Computed values

Calculations on bis(ethylcyclopentadienyl)ruthenium adsorbed on a full inhibitor layer of butylphosphonic acid (bound by BuPO3H2 → PC4H10O3* + ½ H2; 5.4 per nm²), less one molecule per cell, on bare (111) face of copper (surface cell area 1.48 nm²) with r²SCAN+rVV10 (remark: not checked against measurements; the reference layer relaxed to a lower form) yield an E<sub>ads</sub> of the molecule (negative = bound) of -0.59 eV.
Calculations on H2 adsorbed on a full inhibitor layer of HCOOH (bound by HCOOH → CHO2* + ½ H2; 7.4 per nm²) on bare (110) face of tungsten (surface cell area 1.48 nm²) with r²SCAN+rVV10 (remark: this method missed its lab check on layers' densities and losses) yield an E<sub>ads</sub> of the molecule (negative = bound) of -0.10 eV.
With optB88-vdW//r²SCAN+rVV10, we obtain for Mo(CO)6 adsorbed on a full inhibitor layer of ethanethiol (bound by EtSH → C2H5S* + ½ H2; 5.0 per nm²), less one molecule per cell, on clean TiN(100) surface (surface cell area 1.78 nm²) (remark: not checked against measurements) an E<sub>ads</sub> of the molecule (negative = bound) of -0.76 eV.
With rev-vdW-DF2//r²SCAN+rVV10, we obtain for tetrakis(dimethylamido)hafnium adsorbed on a full inhibitor layer of butylsilane (bound by SiH3(nBu) → SiC4H10* + H2; 6.3 per nm²), less one molecule per cell, on bare (0001) face of ruthenium (surface cell area 1.57 nm²) (remark: not checked against measurements; the reference layer relaxed to a lower form) an E<sub>ads</sub> of the molecule (negative = bound) of -0.55 eV.
With rev-vdW-DF2//r²SCAN+rVV10, we obtain for dicarbonyl(cyclopentadienyl)(ethyl)ruthenium adsorbed on a full inhibitor layer of acetic acid (bound by AcOH + OH* → C2H3O2* + H2O; 3.4 per nm²), less one molecule per cell, on a-SiO<sub>2</sub> with an OH site density of 4.1 sites/nm² (surface cell area 1.45 nm²) (remark: not checked against measurements; one patch of a glass that a learned potential made; the slab has a lower form) an E<sub>ads</sub> of the molecule (negative = bound) of -0.62 eV.
With rev-vdW-DF2//r²SCAN+rVV10, we obtain for H2 adsorbed on a full inhibitor layer of butanoic acid (bound by nPrCOOH + OH* → C4H7O2* + H2O; 4.5 per nm²) on a-Al<sub>2</sub>O<sub>3</sub> with an OH site density of 7.2 sites/nm² (surface cell area 1.11 nm²) (remark: r2SCAN+rVV10 missed its lab check on layers' densities and losses; one patch of a glass that a learned potential made; the reference surface relaxed to a lower form; the slab has a lower form) an E<sub>ads</sub> of the molecule (negative = bound) of -0.08 eV.
With r²SCAN+rVV10, we obtain for H2 adsorbed on hydroxylated monoclinic ZrO2(-111), with 4.5 bridging OH per nm², carrying the product of O-H* + Mo(NtBu)2(NMe2)2 → O-Mo(NtBu)2(NMe2)* + HNMe2 (1.33 nm² cell) (remark: not checked against measurements) an E<sub>ads</sub> of the molecule (negative = bound) of -0.09 eV.
Calculations on tetraisopropoxohafnium adsorbed on a full inhibitor layer of (dimethylamino)trimethylsilane (bound by SiMe3(NMe2) + H* → SiC3H9* + C2H7N; 2.5 per nm²), less one molecule per cell, on a-HfO<sub>2</sub> with an OH site density of 6.7 sites/nm² (surface cell area 1.19 nm²) with HSE06-D3(BJ)//r²SCAN+rVV10 (remark: not checked against measurements; one patch of a glass that a learned potential made) yield an E<sub>ads</sub> of the molecule (negative = bound) of -1.42 eV.
With r²SCAN+rVV10, we obtain for triisobutylaluminium adsorbed on a full inhibitor layer of aniline (bound by aniline → C6H6N* + ½ H2; 2.6 per nm²), less one molecule per cell, on bare Mo(110) (1.54 nm² cell) (remark: not checked against measurements) an E<sub>ads</sub> of the molecule (negative = bound) of -1.89 eV.
With HSE06-D3(BJ)//r²SCAN+rVV10, we obtain for tetrakis(ethylmethylamido)hafnium adsorbed on Si(100)-(2×1) with two Cl per dimer, one on each dimer atom (surface cell area 1.18 nm²) (remark: not checked against measurements; an electron probably moves on adsorption; crowded by its periodic images) an E<sub>ads</sub> of the molecule (negative = bound) of -0.81 eV.
Calculations on H2 adsorbed on amorphous WO3 with 4.1 OH per nm² (a model of tungsten's native oxide), carrying the product of O-H* + Mo(cht)(CO)3 → O-Mo(CO)3(cht·H)* (1.46 nm² cell) with optB88-vdW//r²SCAN+rVV10 (remark: not checked against measurements; one patch of a glass that a learned potential made; the precursor's own reaction is doubtful) yield an E<sub>ads</sub> of the molecule (negative = bound) of -0.14 eV.
With optB88-vdW//r²SCAN+rVV10, we obtain for H2 adsorbed on amorphous Si3N4 with 4.3 NH2 and 4.3 NH per nm², carrying the product of CoCp(CO)2 → Co(C5H5)(CO)* + CO (surface cell area 1.16 nm²) (remark: not checked against measurements; one patch of a glass that a learned potential made; the precursor's own reaction is doubtful; the slab has a lower form) an E<sub>ads</sub> of the molecule (negative = bound) of -0.12 eV.
With RPBE//r²SCAN+rVV10, we obtain for bis(cyclopentadienyl)cobalt adsorbed on amorphous-like RuO<sub>2</sub> layer on Ru(0001) with 3.8 surface OH per nm² (modelling Ru's native oxide) (surface cell area 1.57 nm²) (remark: not checked against measurements; crowded by its periodic images; its electronic state is in doubt; one patch of a glass that a learned potential made; the adsorbed molecule is an ion) an E<sub>ads</sub> of the molecule (negative = bound) of -0.78 eV.
Calculations on tricarbonyl(trimethylenemethane)ruthenium adsorbed on a full inhibitor layer of butanethiol (bound by BuSH + OH* → C4H9S* + H2O; 4.1 per nm²) on amorphous MoO3 with 4.1 OH per nm² (a model of molybdenum's native oxide) (1.46 nm² cell) with r²SCAN+rVV10 (remark: not checked against measurements; one patch of a glass that a learned potential made) yield an E<sub>ads</sub> of the molecule (negative = bound) of -0.75 eV.
With r²SCAN+rVV10, we obtain for MoF6 adsorbed on H/Co(0001) (θ = 1 ML, fcc hollows) (surface cell area 0.84 nm²) (remark: not checked against measurements; crowded by its periodic images; the adsorbed molecule is an ion) an E<sub>ads</sub> of the molecule (negative = bound) of -0.63 eV.
Calculations on MoO2Cl2 adsorbed on a full inhibitor layer of acetylacetone (enol) (bound by Hacac + OH* → C5H7O2* + H2O; 3.1 per nm²), less one molecule per cell, on a-Ta<sub>2</sub>O<sub>5</sub> with an OH site density of 4.7 sites/nm² (surface cell area 1.27 nm²) with ωB97M-V//r²SCAN+rVV10 (remark: not checked against measurements; one patch of a glass that a learned potential made; the slab has a lower form) yield an E<sub>ads</sub> of the molecule (negative = bound) of -1.57 eV.